PBEsol on HSE06 geometries run on wurtzite aluminium nitride, complex formed by a Ge substitutional on Al and a Si substitutional on Al, charge -1, spin 1/2, about Cs symmetry, nucleus: Al with 4 N at 1.87 to 1.92 Å, 2.86 Å from the atom with the most spin, mean of 2 alike (remark: this charge is never the stable one; the isotropic part lacks core polarization) finished: ²⁷Al Fermi contact coupling A_iso = 0.15 MHz, ²⁷Al dipolar hyperfine coupling b (A∥ = a_iso + 2b) = 3.37 MHz